Formula & Space group & Method & Reflectance (450 nm) [%] & Reflectance (550 nm) [%] & Reflectance (633 nm) [%] & Reflectance (650 nm) [%] \\
\hline
vanadium iridium carbide (V2IrC) & #194 & r2SCAN meta-GGA & 62 & 68 & 69 & 68 \\